DFT results

## OH-terminated α-cristobalite SiO2(101) with 4.9 single Si-OH groups per nm², band of the antisymmetric Si-C stretch of CH3 bonded to Si (mixed with the rock of CH3 bonded to Si; one mode per cell) at the reacting site before the step O-SiMe3* + ZnEt2 → O-ZnEt* + SiMe3Et (earlier: SiMe3(NMe2) binds at O-H and loses NMe2 as HNMe2), in-plane cell area of 1.6 nm²
rev-vdW-DF2 results
remark: such values missed their lab check in r2SCAN+rVV10; less sure, as it couples to atoms that were held
harm. freq.: 678 1/cm